crystal  space group  system  functional  remark  result
CdI2-type HfS₂  -  point defect Fe_{Hf}, 1/9 substitution  DFT (r2SCAN)  -  cell spin magnetic moment 4 μ_B; maximum atom-resolved spin moment 3.512 μ_B
Ra2ScCuO4  P4/mmm  Ti substituting for Sc, 1 in 4  DFT (PBEsol)  -  cell spin magnetic moment 0.926 μ_B; maximum atom-resolved spin moment 0.083 μ_B
Ga5Al2Sb7  I-4m2  Sn substituting for Sb (site 4 of 4), 7.14% Sn  DFT-LDA  doubtful  cell spin magnetic moment 0.000 μ_B; maximum atom-resolved spin moment 0.000 μ_B
Y6CoI10  P-1  neutral Y-on-I antisite (site 3 of 5), 34-atom cell  Hartree-Fock  -  cell spin magnetic moment 0.000 μ_B; maximum atom-resolved spin moment 2.715 μ_B
AsCrTe  P2₁3, no. 198  neutral point defect As_{Cr}, supercell of 24 atoms  DFT (r2SCAN)  -  cell spin magnetic moment 21 μ_B; maximum atom-resolved spin moment 3.132 μ_B
geikielite (MgO₃Ti)  R3̄, no. 148  point defect Ga_{Mg}, 1/8 substitution  DFT (PBEsol)  -  cell spin magnetic moment 0.985 μ_B; maximum atom-resolved spin moment 0.097 μ_B
hexagonal perovskite Ba₅O₁₅Ta₄  -  point defect H_{O} (site 3 of 3), 1/15 substitution  DFT-LDA  doubtful  cell spin magnetic moment 0.001 μ_B; maximum atom-resolved spin moment 0.000 μ_B
RuPd7  Fm-3m  Mn substituting for Ru, 1 in 4  DFT (PBEsol)  doubtful  cell spin magnetic moment 1.478 μ_B
Cd3Hg2Zn2S7  R3m  P substituting for S (next to 3 Cd and 1 Hg), 3.57% P  DFT-LDA  doubtful: the moment doesn't fit the electron count, so bands are partly filled on this k-mesh  cell spin magnetic moment 0.556 μ_B; maximum atom-resolved spin moment 0.211 μ_B
RbKSc2S4  P-6m2  neutral S vacancy (site 1 of 2), 32-atom cell  AM05  doubtful  cell spin magnetic moment 0.265 μ_B; maximum atom-resolved spin moment 0.026 μ_B
cubic perovskite Cl₃MgRb  -  point defect Cu_{Mg}, 1/7 substitution  DFT (r2SCAN)  -  cell spin magnetic moment 1 μ_B; maximum atom-resolved spin moment 0.592 μ_B
elpasolite F₆FeK₂Na  -  neutral point defect Va_{Na}, supercell of 40 atoms  PBEsol+SOC  -  cell spin magnetic moment 18.98 μ_B; maximum atom-resolved spin moment 4.130 μ_B; maximum absolute local orbital moment 0.014 μ_B